formula; case; functional; remark; result
amorphous oxide with a metal composition of In:Ga:Zn = 3:1:1; Ga atom (bonded to 4 O at 1.79 to 1.90 Å) (the lower in coupling of 2 such), pristine structure from quench run 4; LAK on r²SCAN geometries; "such values missed their lab check; a learned potential made the glass"; C_Q(⁷¹Ga) 17.6 MHz
amorphous InGaZnO4; "Ga atom (bonded to 4 O; 3.83 Å from the defect) at an O vacancy (charge +2; the missing O was bonded to 2 Ga and 1 Zn; nearest metals Ga at 2.3 Å, Zn at 2.6 Å, Ga at 3.0 Å, Ga at 3.4 Å and Zn at 3.4 Å)"; DFT (r2SCAN); "such values missed their lab check; a learned potential made the glass"; "C_Q(⁷¹Ga) 12.1 MHz; quadrupolar asymmetry 0.84"